First-principles data

1. am-SiO2 with a surface OH concentration of 4.1 per nm², C atom (in a molecule with no bond to the surface; bonded to 2 H, C and Si) of intact adsorbed Si(nPr)Cl3, adsorbed at a surface density of 0.69 × 10¹⁴ per cm²: r2SCAN ΔSCF on r2SCAN+rVV10 geometries (remark: its lab check passed, but had no case like this; one small patch, and a learned potential made the glass; the surface is metastable, as it has a lower form) core-level C 1s binding energy (from the vacuum level of the adsorbate-free surface, calibrated to one measured line) 289.83 eV